Calculations on H_i defect in amorphous In-Ga-Mg oxide, cation ratio In:Ga:Mg = 1:1:1 (simulation cell of 154 atoms, sample ID 2) with HSE06 (relaxed in HSE06) (remark: a learned potential made the glass; not checked against measurements; the RPA puts such levels lower in energy) yield a level depth EC − ε(+1/-1) with each charge at its own most stable site (charge -1 limited to the hydride form) of -0.46 eV and a +1/-1 transition level depth below the conduction band edge, from the global-minimum site of each charge state of -0.12 eV.

With rev-vdW-DF2, we obtain for a 3-atom Ti cluster on hydroxylated α-Al2O3(0001), with 15.3 bridging OH per nm² (lowest form found, including any reaction with the surface) (remark: the same calculation in r2SCAN+rVV10 missed its lab check; it reacts with the surface, and a lower structure may well be missing) an energy per atom above the bulk-metal reference of -0.17 eV.

With DLPNO-CCSD(T)/CBS//B3LYP-D4 plus ωB97M-V/SMD solvation with no outer waters, we obtain for the binding of neutral C6H6O2 to [TeO(OH)2(H2O)] in water yielding [Te(C6H4O2)(OH)2] and 2 H2O (ligand, in any protonation state: catecholate) (remark: not checked against measurements, and ωB97M-V/SMD's mean absolute error on binding constants is 9.3 log units) a log K at 25 °C of 4.4.

With DFT-r2SCAN, we obtain for La–Y co-doped polar o-phase Hf0.5Zr0.5O2 (Pca2_1) with La on 6.25% and Y on 6.25% of cation sites, compensated by vacancies on 3.12% of O sites (zero stress, single Hf14Zr14La2Y2O62 SQS, single domain, axis 1 ∥ long axis, axis 3 ∥ P (fluorite reference)) (remark: not checked against measurements) an elastic tensor component C44 of 74 GPa, an elastic tensor component C55 of 60 GPa and an elastic tensor component C66 of 94 GPa.